First-principles data

compound  symmetry  functional  closest In–I contact distance [Å]  closest Tl–I contact distance [Å]
Tl<sub>2</sub>In<sub>3</sub>I<sub>5</sub>  C2/m  r2SCAN+rVV10  3.44  3.47